Simulation summary

We ran HISS on P on O's site in InGaZnO4 [P2/m] (with its cations ordered, on the O site with 3 In + 1 Zn neighbours at a mean 2.12 Å, net spin 0 μB at charge +7 and 1 μB at charge +6, in a metastable form at charge +7) (remark: it has rearranged away from the named sites; one charge is never the lowest (negative U); an unsure charge correction; such values missed their lab check) and found that its relaxation energy in charge state +7, from the equilibrium geometry of charge state +6 is 1.55 eV.
When the reaction [C4H9S]* + MoO2Cl2 → Cl* + [C4H9S]MoO2Cl at a full inhibitor layer of butanethiol (bound by BuSH → C4H9S* + ½ H2; 5.4 per nm²), less one molecule per cell, on bare Pt(111) surface (1.67 nm² cell, gas at 10 Pa) is calculated with transition-state theory on r2SCAN+rVV10 (remark: not checked against measurements; from a constrained structure, not a true saddle; the adsorbed precursor is ionized, so this holds only at about one per cell; the products lie above the transition state; the separated products may be too high; the top may be a constrained point on the way into the layer; with estimated vibrations), the lg(r_net / s⁻¹) per site, competing pathways excluded, T = 250 °C is -6.9, the lg(r_net / s⁻¹) per site, competing pathways excluded, T = 400 °C is -4.1 and the lg(r_net / s⁻¹) per site, competing pathways excluded, T = 550 °C is -2.4.
When a C atom (bonded to H, 2 C and Hf; one of 10 alike) of gaseous bis(cyclopentadienyl)dimethylhafnium (HfCp2Me2) (isolated molecule) is calculated with r2SCAN ΔSCF on r2SCAN+rVV10 geometries (remark: its lab check passed, but lacked some of these elements), the E_B(C 1s) (E_vac = 0, calibrated to one experimental line) is 290.16 eV, the ΔE_B(C 1s) relative to C bound to 4 H in CH₄(g) is -0.68 eV, the initial-state component of the C 1s binding energy shift with respect to C coordinated by 4 H atoms in gaseous CH₄ is 0.92 eV and the screening term in ΔE_B(C 1s) relative to C bound to 4 H in CH₄(g) is -1.60 eV.
We ran HSE06 ΔSCF on r2SCAN+rVV10 geometries on a Si atom (in Cl3Si2; bonded to Si, and to 3 O of the surface) of the adsorbed product of the step O-H* + (O)2Si(SiCl3)Cl* → (O)3Si(SiCl3)* + HCl (earlier: Si2Cl6 binds at O-H and loses Cl as HCl, then the grafted group loses Cl as HCl to another O-H; SiCl3 = trichlorosilyl) on am-SiO₂ with a surface OH concentration of 4.1 per nm² (coverage 0.69 per nm²) (remark: its lab check passed, but had no case like this; one small patch, and a learned potential made the glass; the surface is metastable, as it has a lower form; the product may have lower forms) and found that its Si 2p3/2 binding energy (referenced to the vacuum level of the adsorbate-free surface, calibrated to one measured line) is 108.87 eV and its ΔE_B(Si 2p3/2) relative to the substrate line is -0.04 eV.
When a single Mo adatom on β-Si3N4(10-10) with 4.5 NH2 and 4.5 NH per nm² (unreacted with the surface) is calculated with r2SCAN+rVV10 (remark: this method missed its lab check; may include a change of the surface itself; rests on an intact structure that is metastable against reacting with the surface), the atomic binding energy to the surface, referenced to the atom in vacuum (positive if bound) is 0.73 eV.
When an interstitial N atom in diamond cubic silicon (charge +1, no free-carrier scattering, 1e20 defects/cm³) is calculated with PBEsol (partly with r2SCAN force constants) + T-matrix and Boltzmann transport (remark: the same calculation in r2SCAN missed its lab check on dopants that give free carriers; from a small supercell, whose images affect the defect strongly; rough, as an atom is too loosely held to be harmonic), the lattice thermal conductivity κ_L at 300 K with the defect modeled as a massless force-constant perturbation is 58.4 W/m-K.
When cyclo-C(CH₂CH₃)CH₂CH₂CH₂CH₂CH adsorbed on Ru(101̄1) is calculated with RPBE//rev-vdW-DF2 (remark: the same calculation in rev-vdW-DF2 missed its lab check), the adsorbate binding energy (negative = attractive) is 0.25 eV and the formation energy relative to CH₄(g) and H₂(g) is 7.75 eV.
We ran PBEsol on HSE06 geometries on an O vacancy (charge 0; 3.9 Å into the amorphous SiO2 from the interface; nearest its centre are Si at 1.3 Å, Si at 1.3 Å and O at 2.2 Å) in a stack of SiO₂/Si(001) (model 2) (remark: atoms' shifts narrowly missed their lab check; one small model of the interface) and found that its defect-induced initial-state Si 2p binding-energy shift averaged over 2 atoms 1.3 Å from the defect center is -0.01 eV, its defect-induced O 1s BE shift in the initial-state approximation (one atom, 2.2 Å from the defect center) is 0.11 eV, its defect-induced O 1s BE shift in the initial-state approximation (one atom, 2.3 Å from the defect center) is 0.14 eV, its defect-induced initial-state O 1s binding-energy shift averaged over 4 atoms 2.5 Å from the defect center is 0.05 eV, its defect-induced O 1s BE shift in the initial-state approximation (one atom, 3.5 Å from the defect center) is -0.02 eV and its defect-induced Si 2p BE shift in the initial-state approximation (one atom, 3.5 Å from the defect center) is 0.09 eV.
We ran r²SCAN on an O atom (neighbours Ga at 1.87 Å (which has 4 O), Ga at 1.88 Å (4 O), Ga at 1.91 Å (3 O); 3.16 Å from the defect) at an O vacancy (charge 0; the missing O was bonded to 2 In and 1 Ga; nearest metals Ga at 1.5 Å, In at 1.7 Å, In at 2.7 Å, Ga at 3.1 Å and Ga at 3.2 Å) in amorphous oxide of In and Ga in the atomic ratio 1:1 (remark: such values missed their lab check; a learned potential made the glass) and found that its C_Q(¹⁷O) is 5.04 MHz and its quadrupole asymmetry parameter η is 0.63.
When a Cl-on-O substitution paired with an interstitial H atom in monoclinic zirconium oxide (charge +2, on the O site with 3 Zr at 2.05 to 2.16 Å, atom: Zr with 6 O at 2.04 to 2.27 Å and 1 Cl at 2.68 Å, 2.7 Å from the defect) is calculated with HSE06 ΔSCF on r2SCAN geometries (remark: such values missed their lab check, which had only other elements), the Zr 3d binding energy shift with respect to the pristine bulk is 0.55 eV.
When H2 adsorbed on Cu2O(100) with 5.6 bridging OH per nm² (a model of copper's native oxide), carrying the product of O-H* + RuO4 → O-RuO3(OH)* (1.43 nm² cell) is calculated with r2SCAN+rVV10 (remark: the precursor's own reaction is doubtful), the nearest molecule-to-surface H-H distance is 2.28 angstrom and the Bader charge of the adsorbate is 0.00 e.
We ran r2SCAN-D4/SMD//B3LYP-D4 on the H₂PO₄⁻-assisted reaction SiF₃-OSiH₃ + H2O (aq, Si-O cleavage, SiO₂ cluster model) (3 further explicit waters, etchant at 1 mol/L, associative path) (remark: this method missed its lab check) and found that its Gibbs free energy barrier at 25 °C (largest rise from the reactants or any preceding minimum, including off-path minima) is 48.1 kJ mol⁻¹ and its base-10 logarithm of the per-bond Eyring rate in s⁻¹ at 25 °C and an etchant concentration of 1 mol L⁻¹ is 4.4.
When monatomic chlorine adsorbed on the Si-terminated (112) facet of tetragonal-phase MoSi₂ after adsorption of 14.5 oxygen atoms per square nanometer (1.24 nm² cell) is calculated with rev-vdW-DF2 (remark: the surface itself rearranges; the layer rearranges into a higher form than its reference, and a lower one may exist; the layer has a lower arrangement that the search missed; may include a further rebuilding of the surface), the net Bader charge of the adsorbate is -0.71 e, the adsorption-induced work function change is -0.34 eV and the highest harmonic wavenumber of the adsorbate is 393 cm-1.
When a self-supporting film (orientation (001), thickness 1.49 nm) of titanium disilicide [Fddd] (with a the shortest axis and c the longest, 7 atomic layers, 300 K, current along [1-10]) is calculated with RPBE on rescaled r2SCAN geometries (remark: not checked against measurements), the ballistic conductance per unit width G/W is 7.18 G₀/nm, the area-specific ballistic conductance G_bal/A is 0.369 ×10¹⁵ S/m², the ballistic conductance per unit area normalised by its bulk value is 0.603 and the conductivity relative to bulk at the same constant relaxation time is 0.364.
We ran r²SCAN on a Na-on-Y substitution in rhombohedral yttrium oxyfluoride and found that its QTAIM charge of the Na atom with the defect in the 0 charge state is 0.89 e, its QTAIM charge of the Na atom with the defect in the -1 charge state is 0.89 e and its QTAIM charge of the Na atom with the defect in the -2 charge state is 0.89 e.
When Co diffusion via vacancies in tungsten disilicide [I4/mmm] (on Si's site, paired with a vacancy of Si) is calculated with RPBE on r2SCAN geometries (remark: not checked against measurements; may not be converged with the cell's size; the lone guest isn't fully relaxed), the vacancy–solute binding energy, positive for attraction is -0.12 eV.
We ran harmonic transition-state theory on optB88-vdW//rev-vdW-DF2 on the RuCl₄* + AlH₂* → AlH₂Cl* + RuCl₃* step on the (100) surface of RuAl with Al termination (remark: the same calculation in rev-vdW-DF2 missed its lab check on barriers; a bond is so stretched that an adsorbate may be little more than its pieces) and found that its log10 of the backward rate constant in site⁻¹ s⁻¹ at 300 °C and unit coverages is 1.8.
When the reaction PF* → F* + P* on Mo/N-terminated β-Mo2N(001) is calculated with harmonic transition-state theory on r2SCAN+rVV10//rev-vdW-DF2 (remark: the same calculation in rev-vdW-DF2 missed its lab check on barriers; the saddle is mainly another motion than the bond's breaking), the log10 k_f(200 °C) in s⁻¹ is 8.3, the log10 k_f(300 °C) in s⁻¹ is 9.0, the log10 k_f(400 °C) in s⁻¹ is 9.5 and the log10 of the backward rate constant in site⁻¹ s⁻¹ at 300 °C and unit coverages is -3.0.
We ran LDA on r2SCAN geometries on the γ-line for a rigid shift of 1/3[1̄21̄0] on the (101̄0) plane of cadmium(II) sulfide [P6₃mc] (between atomic planes 1.20 Å apart, between its closer planes) (remark: not checked against measurements) and found that its γ_us (normal relaxation only) is 1099 mJ/m².
We ran r2SCAN+rVV10 with spin–orbit coupling on intralayer B interstitial in free-standing monolayer 2H-MoSe₂ (remark: such values missed their lab check) and found that its donor level (+1/0) above E_v is 0.44 eV, its donor level (+1/0) below E_c is 1.02 eV, its (+1/0) charge transition level relative to the vacuum level is -5.04 eV, its acceptor level (0/-1) above E_v is 1.06 eV, its acceptor level (0/-1) below E_c is 0.41 eV and its (0/-1) charge transition level relative to the vacuum level is -4.42 eV.
We ran r2SCAN+rVV10 on Hf(NEtMe)4 adsorbed on bare InP(110) (coverage 0.68 per nm², intact) (remark: this method missed its lab check) and found that its electronic adsorption energy ΔE_ads, exothermic negative is -2.15 eV.
When the reaction [C2H3O2]* + HfCl4 → Cl* + [C2H3O2]HfCl3* at a full inhibitor layer of acetic acid (bound by AcOH → C2H3O2* + ½ H2; 6.8 per nm²) on bare Co(0001) (1.47 nm² cell, gas at 10 Pa) is calculated with transition-state theory on r2SCAN+rVV10 (remark: not checked against measurements; from a constrained structure, not a true saddle; the top may be a constrained point on the way into the layer; with estimated vibrations), the activation energy for reaction out of the adsorbed state from the Arrhenius equation at 250 °C is 0.24 eV, the log₁₀ of the Arrhenius prefactor for the surface reaction starting from the adsorbed state, in s⁻¹, at 250 °C is 13.2, the log k (base 10, k in s⁻¹) for the surface reaction from the adsorbed state at 250 °C is 10.9, the base-10 logarithm of the reverse rate coefficient in s⁻¹ at 250 °C is 1.8 and the base-10 logarithm of the per-site forward rate in s⁻¹ at 250 °C, assuming no reverse reaction is 0.9.
We ran GGA-PBEsol on interstitial O in a stack of amorphous SiO2 between TaN(001) electrodes with 4.0 more O per nm² (3.3 Å inside the electrode from interface 1, 8.0×10¹³ per cm²) (remark: one site in one model; only its sign was checked against measurements) and found that its ΔSBH for electrons (positive = increase in effective work function) is -0.35 eV.
We ran detailed balance with unit sticking on rev-vdW-DF2 on Si₂Cl₆ on Ni-terminated delta-Ni₂Si(100) (axes b < a < c) (remark: this method missed its lab check on binding energies) and found that its lg(k_des/s⁻¹) at T = 200 °C is 6.4, its lg(k_des/s⁻¹) at T = 300 °C is 8.3 and its lg(k_des/s⁻¹) at T = 400 °C is 9.5.
When a C atom (in C6H18N3Si; bonded to 3 H and N; one of 6 alike) of reacted SiH(NMe2)3 (split into C6H18N3Si (on Si) and H (on Ni)) on clean NiSi(010) surface (indexed in Pnma with b as the shortest axis) (coverage 0.89 per nm²) is calculated with r2SCAN ΔSCF on r2SCAN+rVV10 geometries (remark: not checked against measurements; the thin slab distorts; the surface is metastable, as it has a lower form; other products may be lower; the hole is probably overscreened in this small cell), the E_B(C 1s) + Φ(adsorbate-free surface) − E_B(C 1s, C bonded to 3 H and N in gas-phase SiH(NMe2)3) is -0.39 eV and the final-state (screening) part of the C 1s shift (relative to C bonded to 3 H and N in gaseous SiH(NMe2)3, after adding the adsorbate-free surface's work function) is -2.12 eV.
We ran r2SCAN+rVV10 on Mo(CO)6 adsorbed on a full inhibitor layer of butanethiol (bound by BuSH → C4H9S* + ½ H2; 5.9 per nm²) on bare Mo(110) surface (1.54 nm² cell) and found that its shortest distance from the molecule's O to an inhibitor's H is 2.63 angstrom, its vertical position of the precursor's Mo atom relative to the topmost non-hydrogen atom of the unperturbed layer, positive above is 3.9 angstrom and its Bader charge of the adsorbate is -0.09 e.
We ran rev-vdW-DF2 on Al(CH₃)₂ClI* dissociation into Al(CH₃)ClI* and CH₃* on the Al-terminated θ-CuAl₂(001) surface and found that its length of the breaking Al-C bond in the transition state is 2.89 angstrom, its rigid-slab imaginary frequency at the first-order saddle point, given as a positive number is 66 cm-1 and its ZPE correction to the forward barrier is -0.01 eV.
When a regular Al-O bond near the interface of Al2O3 on GaN(0001) (1.6 Å into the amorphous Al2O3 from interface 1, the Ga face, (0001), of GaN against Al2O3, total charge 0, reaction: among the atoms of Al-O + H2, a step that breaks Ga-O, O-Al and H-H and forms Ga-H and O-H) is calculated with RPBE (remark: one path at one site in one model; a more direct path may be much lower; not checked against measurements), the forward barrier height is 0.91 eV and the activation energy of the reverse reaction is 0.33 eV.
We ran DLPNO-CCSD(T)/CBS//B3LYP-D4 plus ωB97M-V/SMD solvation on neutral Al–O bond hydrolysis in Al(OH)₂(H₂O)–OAl(OH)₂(H₂O) (Al₂O₃ cluster model) in water (3 further explicit waters, in pure water, hydrolysis) (remark: this method missed its lab check; the change with temperature is unreliable; the metal has fewer neighbors than in many solids, so may react far more easily than its film; the metal may hold too few waters; ωB97M-V's barriers on metals are below measured ones; forms with a further bridge, which can be much lower, were left out) and found that its common logarithm of the transition-state theory (TST) rate per bond per second in pure water at 80 °C is 6.7 and its common logarithm of the transition-state theory (TST) rate per bond per second in pure water at 160 °C is 6.0.
We ran HSE06-D3//r2SCAN+rVV10 on H₂S on an amorphous Ta₂O₅ film surface with [OH] = 4.7 nm⁻² (coverage 0.79 per nm², intact) (remark: not checked against measurements; one small patch, and a learned potential made the glass; the surface is metastable, as it has a lower form) and found that its electronic adsorption energy ΔE_ads, exothermic negative is -0.68 eV.
We ran r2SCAN+rVV10 on polar Pca2₁ HfO₂ with cation-site Y and anion-site F fractions of 6.25% and 3.12% respectively (stress-free, one quasi-random Hf30Y2O62F2 cell, uniform polarization reversal with the polar and spacer layers swapping roles) (remark: not checked against measurements; another path to the same state is lower) and found that its polarization switching barrier is 101.7 meV per formula unit.
We ran CCSD(T)//ωB97X-D3(BJ) on the gas-phase dissociation Sb(OMe) → Sb + OCH3 (remark: not checked against measurements) and found that its dissociation energy at 0 K is 2.45 eV.